At the HSE06 on r2SCAN geometries level, an O atom (neighbours Ga at 1.94 Å (which has 5 O), Zn at 2.01 Å (4 O), In at 2.06 Å (4 O); 2.79 Å from the defect) at an O vacancy (charge 0; the missing O was bonded to 1 Ga and 2 Zn; nearest metals Ga at 1.4 Å, Zn at 1.8 Å, Zn at 1.9 Å, Ga at 2.9 Å and Ga at 3.0 Å) in a-InGaZnO4 (cooling rate 3 K/ps) (remark: such values missed their lab check; a learned potential made the glass; the sign means little, as η is near 1) shows a ¹⁷O quadrupolar coupling constant C_Q of 4.76 MHz and an EFG asymmetry parameter η of 0.97.